DFT results

SrLaBiZrO$_6$ (space group R3) by mBJ -> theoretical band gap 4.09 eV
Mo$_2$SSe$_3$ (space group P3m1), +3% biaxial strain in the (0001) plane, other dimensions held by rev-vdW-DF2 -> theoretical band gap 0.38 eV
Al$_3$NiRh (space group P3m1) by GW (G₀W₀@PBE) -> theoretical band gap 0.00 eV
Pb8S3O2SeTe2 (space group Pmm2) by TM -> theoretical band gap 0.00 eV
AsP$_3$ (space group R3m), -0.75% biaxial strain in the (0001) plane by HSE06+D3(BJ) -> theoretical band gap 0.00 eV
Y$_2$SnTe$_4$ (space group Cm), at 2 GPa by TASK -> theoretical band gap 1.09 eV
HgIn$_4$Bi$_4$Te (space group R3m) by HSE06 hybrid DFT -> theoretical band gap 0.00 eV
Pt$_3$SeS$_3$Te$_2$ (space group P3m1), P3m1 order with 67% unlike pairs by OFR2 -> theoretical band gap 0.00 eV
CaBi$_2$HfO$_6$ (space group R3) by r2SCANh -> theoretical band gap 4.23 eV
CaTaNO2 (space group Imma) by BLYP -> theoretical band gap 0.54 eV [experimental value: CaTaNO2 (Pnma): optical gap = 2.4 eV (powder, diffuse reflectance onset)]
Cr$_2$S$_3$Se (space group P3m1) by vdW-DF-cx -> theoretical band gap 0.20 eV
TlLi$_2$BiCl$_6$ (space group R$\bar{3}$), at 1 GPa by SCAN0 -> theoretical band gap 5.01 eV
TiGa$_{12}$ (space group Im$\bar{3}$) by DFT (PBEsol) -> theoretical band gap 0.00 eV
C$_8$H$_7$BrO$_2$ (space group P$\bar{1}$), at 8 GPa by HSE06+D3(BJ) (remark: doubtful: the cell isn't fully relaxed) -> theoretical band gap 2.87 eV
Mg2MnIBr5 (space group Cm), spins alternating (001) planes by PBEsol0 -> theoretical band gap 5.29 eV
Ruddlesden-Popper Ba$_4$Zr$_3$S$_{10}$ (space group I4/mmm) by HSE06 hybrid DFT -> theoretical band gap 1.18 eV